DFT results

At the vdW-DF2 level, substitutional Ti on the Mn site (Ti_Mn) (site 1 of 2) in Co4Mn3Si (I4/mmm) (1 out of 12) shows a DOS near EF (about ±0.4 eV) of 0.600 states/eV per atom, a spin polarization P close to the Fermi level of 69.84 %, a net magnetic moment of the simulation cell (spin only) of 48.85 μ_B and a largest on-site spin moment of 2.936 μ_B.
At the r²SCAN level, Cd substituting for Ga in CrPt9Ga2 (P4/mmm) (1 in 8) shows a DOS near EF (about ±0.4 eV) of 0.764 states/eV per atom, a spin polarization P close to the Fermi level of 27.84 %, a net magnetic moment of the simulation cell (spin only) of 11.02 μ_B and a largest on-site spin moment of 3.132 μ_B.